1. a-GaZnO (Ga:Zn = 1:1), Ga atom (bonded to 4 O; 3.45 Å from the defect) at interstitial H (charge +1; as a hydroxyl; nearest metals Zn at 2.4 Å, Zn at 2.4 Å, Zn at 2.6 Å, Ga at 2.7 Å and Zn at 2.7 Å): HSE06 on r2SCAN geometries (remark: such values missed their lab check; a learned potential made the glass; includes a lasting rearrangement of the glass) ⁷¹Ga quadrupolar coupling constant C_Q -21.3 MHz
2. am-Ga2O3, Ga atom (bonded to 4 O; 2.81 Å from the defect) at an O vacancy holding one H (charge +1; as H on metal; the missing O was bonded to 3 Ga; nearest metals Ga at 1.9 Å, Ga at 2.0 Å, Ga at 2.4 Å, Ga at 2.8 Å and Ga at 3.6 Å): LAK on r2SCAN geometries (remark: such values missed their lab check; a learned potential made the glass) ⁷¹Ga quadrupolar coupling constant C_Q 6.3 MHz
3. amorphous In-Ga-Zn-O (In:Ga:Zn = 2:3:1), Ga atom (bonded to 5 O; 3.84 Å from the defect) at an O vacancy holding one H (charge -1; as H on metal; the missing O was bonded to 1 In, 1 Ga and 1 Zn; nearest metals In at 1.8 Å, Zn at 2.1 Å, Ga at 2.3 Å, In at 3.2 Å and In at 3.3 Å): r²SCAN (remark: such values missed their lab check; a learned potential made the glass; it may ionize in a larger cell; metals trap two of the electrons, and in HSE06 such forms are almost never as stable as charge +1; includes a lasting rearrangement of the glass) ⁷¹Ga quadrupolar coupling constant C_Q -11.5 MHz, EFG asymmetry parameter η 0.69
4. a-InGaO (In:Ga = 1:2), Ga atom (bonded to 4 O; 2.48 Å from the defect) at interstitial H (charge -1; as a hydroxyl; nearest metals Ga at 2.5 Å, In at 2.6 Å, Ga at 2.8 Å, In at 2.9 Å and Ga at 2.9 Å): LAK on r2SCAN geometries (remark: such values missed their lab check; a learned potential made the glass; metals trap two of the electrons, and in HSE06 such forms are almost never as stable as charge +1; includes a lasting rearrangement of the glass) ⁷¹Ga quadrupolar coupling constant C_Q 18.4 MHz
5. amorphous In-Ga-Zn-O (In:Ga:Zn = 1:4:1), Ga atom (bonded to 4 O; 3.47 Å from the defect) at an O vacancy (charge +2; the missing O was bonded to 3 Ga; nearest metals Ga at 2.4 Å, Ga at 2.7 Å, Ga at 2.9 Å, Ga at 3.3 Å and Ga at 3.5 Å): r²SCAN (remark: such values missed their lab check; a learned potential made the glass) ⁷¹Ga quadrupolar coupling constant C_Q 13.1 MHz, EFG asymmetry parameter η 0.87
6. a-GaZnO (Ga:Zn = 2:1), Ga atom (bonded to 4 O; 3.33 Å from the defect) at an O vacancy holding two H (charge +2; as one H on metal and a hydroxyl; the missing O was bonded to 2 Ga and 1 Zn; nearest metals Ga at 1.8 Å, Ga at 1.9 Å, Zn at 3.2 Å, Ga at 3.4 Å and Ga at 3.5 Å): LAK on r2SCAN geometries (remark: such values missed their lab check; a learned potential made the glass; the sign means little, as η is near 1) ⁷¹Ga quadrupolar coupling constant C_Q 11.9 MHz
7. amorphous In-Ga-Zn-O (In:Ga:Zn = 1:3:6), Ga atom (bonded to 4 O; 3.99 Å from the defect) at interstitial H (charge -1; as H on metal; nearest metals Zn at 1.7 Å, Ga at 1.9 Å, Ga at 2.8 Å, In at 2.8 Å and Zn at 2.9 Å): LAK on r2SCAN geometries (remark: such values missed their lab check; a learned potential made the glass; usually not the lowest form at this charge) ⁷¹Ga quadrupolar coupling constant C_Q 9.5 MHz
8. a-InGaO (In:Ga = 1:5), Ga atom (bonded to 4 O at 1.81 to 1.89 Å) (the higher in coupling of 2 such), defect-free, quenched sample 3: HSE06 on r2SCAN geometries (remark: such values missed their lab check; a learned potential made the glass) ⁷¹Ga quadrupolar coupling constant C_Q -18.1 MHz
9. a-InGaO (In:Ga = 2:1), Ga atom (bonded to 4 O; to 5 O without the defect; 2.14 Å from the defect) at an O vacancy (charge +2; the missing O was bonded to 1 In and 2 Ga; nearest metals Ga at 2.1 Å, Ga at 2.2 Å, In at 2.3 Å, Ga at 3.2 Å and In at 3.5 Å): r²SCAN (remark: such values missed their lab check; a learned potential made the glass; the sign means little, as η is near 1) ⁷¹Ga quadrupolar coupling constant C_Q -19.9 MHz, EFG asymmetry parameter η 1
10. a-GaZnO (Ga:Zn = 5:1), Ga atom (bonded to 4 O; 3.04 Å from the defect) at an O vacancy with one H 2.2 Å away (charge -1; as H on metal; the missing O was bonded to 2 Ga and 1 Zn; the metals nearest to the vacant site are Ga at 1.6 Å, Ga at 1.7 Å, Zn at 2.4 Å, Ga at 3.0 Å and Ga at 3.1 Å): HSE06 on r2SCAN geometries (remark: such values missed their lab check; a learned potential made the glass; metals trap two of the electrons) ⁷¹Ga quadrupolar coupling constant C_Q 14.2 MHz
11. amorphous In-Ga-Zn-O (In:Ga:Zn = 1:2:1), Ga atom (with a share of the trapped electrons; neighbours O at 1.86, 1.87 and 1.92 Å; nearest metal In at 2.64 Å; 1.7 Å from the defect) at an O vacancy (charge 0; the missing O was bonded to 1 In, 1 Ga and 1 Zn; nearest metals In at 1.3 Å, Ga at 1.7 Å, Zn at 3.2 Å, In at 3.4 Å and Zn at 3.5 Å): HSE06 on r2SCAN geometries (remark: such values missed their lab check; a learned potential made the glass; includes a lasting rearrangement of the glass) ⁷¹Ga quadrupolar coupling constant C_Q -13.9 MHz, EFG asymmetry parameter η 0.79
12. amorphous In-Ga-Zn oxide (In:Ga:Zn = 1:1:2), Ga atom (bonded to 4 O at 1.84 to 1.95 Å), defect-free, quenched sample 8: HSE06 on r2SCAN geometries (remark: such values missed their lab check; a learned potential made the glass) ⁷¹Ga quadrupolar coupling constant C_Q -21.6 MHz